Computed values

clean Si(001)-(2×1) surface, reaction PH3(g) → PH2* + H* (dissociative adsorption) at neighbouring atoms of two dimers in one row (bare Si and bare Si), surface cell area 2.36 nm² | transition-state theory on HSE06-D3(BJ)//r2SCAN+rVV10 (remark: r2SCAN+rVV10 missed its lab check on barriers; the path was followed in a higher electronic state) | log10 of the rate constant of crossing the barrier in s⁻¹ (from the adsorbed state, 400 °C) 9.2 | log10 of the rate constant of crossing the barrier in s⁻¹ (from the adsorbed state, 600 °C) 10.0 | log10 of the rate constant of crossing the barrier in s⁻¹ (from the adsorbed state, 800 °C) 10.5 | log10 of the rate constant of crossing the barrier in s⁻¹ (from the adsorbed state, 1000 °C) 10.8